First-principles data

formula  space group  method  result
SiC₂N₆H₁₂F₆  C2/m  r2SCAN+rVV10  mean Bader charge on silicon atoms 3.41 e; mean Bader charge on carbon atoms 1.86 e; mean Bader charge on nitrogen atoms -1.33 e; mean Bader charge on hydrogen atoms 0.50 e; mean Bader charge on fluorine atoms -0.87 e
SrLa₂H₈  Immm  r²SCAN  mean Bader charge on strontium atoms 1.50 e; mean Bader charge on lanthanum atoms 1.85 e; mean Bader charge on hydrogen atoms -0.65 e
Dy₂Ni₂In  Cmmm  r²SCAN  mean Bader charge on dysprosium atoms 1.44 e; mean Bader charge on nickel atoms -1.01 e; mean Bader charge on indium atoms -0.85 e
YPSe₂S₂  P1̄  r2SCAN+rVV10  mean Bader charge on yttrium atoms 2.01 e; mean Bader charge on phosphorus atoms 0.97 e; mean Bader charge on selenium atoms -0.58 e; mean Bader charge on sulfur atoms -0.91 e
Sc₄RhZn₂Al  R3̄m  r²SCAN  mean Bader charge on scandium atoms 1.45 e; mean Bader charge on rhodium atoms -2.26 e; mean Bader charge on zinc atoms -1.16 e; mean Bader charge on aluminum atoms -1.24 e
ScMgZr₂C  P4/mmm  r²SCAN  mean Bader charge on scandium atoms 1.38 e; mean Bader charge on magnesium atoms 1.09 e; mean Bader charge on zirconium atoms 0.08 e; mean Bader charge on carbon atoms -2.62 e
SrY₄Rh₅  P4/mmm  r²SCAN  mean Bader charge on strontium atoms 1.22 e; mean Bader charge on yttrium atoms 1.61 e; mean Bader charge on rhodium atoms -1.53 e
Na₂Ba₆Si₄O₁₅  P2₁/c  r²SCAN  mean Bader charge on sodium atoms 0.88 e; mean Bader charge on barium atoms 1.61 e; mean Bader charge on silicon atoms 3.29 e; mean Bader charge on oxygen atoms -1.64 e
Tl3InSn3S8  R-3m  r2SCAN+rVV10  mean Bader charge on thallium atoms 0.59 e; mean Bader charge on indium atoms 1.44 e; mean Bader charge on tin atoms 1.46 e; mean Bader charge on sulfur atoms -0.95 e
LaCuZnIn  F4̄3m  r²SCAN  mean Bader charge on lanthanum atoms 1.28 e; mean Bader charge on copper atoms -0.58 e; mean Bader charge on zinc atoms -0.43 e; mean Bader charge on indium atoms -0.27 e
RhPt₉Sn₂  P4/mmm  r²SCAN  mean Bader charge on rhodium atoms 0.35 e; mean Bader charge on platinum atoms -0.31 e; mean Bader charge on tin atoms 1.24 e
Co3S4  C2/m  r²SCAN  mean Bader charge on cobalt atoms 0.83 e; mean Bader charge on sulfur atoms -0.62 e
CaNi2Si  Cmcm  r²SCAN  mean Bader charge on calcium atoms 1.38 e; mean Bader charge on nickel atoms -0.67 e; mean Bader charge on silicon atoms -0.05 e
YRh2Zn4  P42/mnm  r²SCAN  mean Bader charge on yttrium atoms 1.78 e; mean Bader charge on rhodium atoms -1.15 e; mean Bader charge on zinc atoms 0.13 e
RbAuCl₄  C2/c  r2SCAN+rVV10  mean Bader charge on rubidium atoms 0.88 e; mean Bader charge on gold atoms 0.83 e; mean Bader charge on chlorine atoms -0.43 e
cubic Laves phase DyAl₂  -  r²SCAN  mean Bader charge on dysprosium atoms 1.24 e; mean Bader charge on aluminum atoms -0.62 e